First-principles data

| Crystal | Space group | Case | Method | VBM depth below vacuum [eV] |
|---|---|---|---|---|
| Ag3Zn2TaO6 | C2/m | (010) surface | r2SCAN meta-GGA | 5.14 |